Calculated properties

Compound & Symmetry & Theory & Plasma energy [eV] & Root mean square Fermi speed [×10⁶ m/s] & States of both spins at Fermi level [per eV per atom] & Electron phonon coupling lambda & Transport electron phonon coupling & Phonon energy below which half of the transport coupling lies [meV] \\
\hline
Hf2V3Ir & R-3m & PBEsol+SOC & 3.1 & 0.35 & 0.50 & 0.21 & 0.21 & 28 \\